Calculated properties

Pt2PdSi [Fmmm, #69] by r2SCAN+SOC → volume 14.5 Å³ per atom